Q: What does LDA give for the Mo-Al compound Mo3Al8 [C2/m, #12]?
A: The average DOS within approximately ±0.4 eV of the Fermi level is 0.203 states/eV per atom.

Task: estimate the SCAN result for cubic Pt3Al.
Answer: average DOS within approximately ±0.4 eV of the Fermi level 0.487 states/eV per atom

Task: estimate the PBE+D3(BJ) result for TaTe2 [P63/mmc].
Answer: average DOS within approximately ±0.4 eV of the Fermi level 0.581 states/eV per atom

Q: What does r2SCAN give for hafnium molybdenum nitride (HfMo2N3) [P63/mmc, #194] (biaxially strained by +1% in the (11-20) plane)?
A: The average DOS within approximately ±0.4 eV of the Fermi level is 0.333 states/eV per atom, the elastic strain energy is 4.327 meV/atom and the ⟨σ∥⟩ (tension positive) is 6.729 GPa.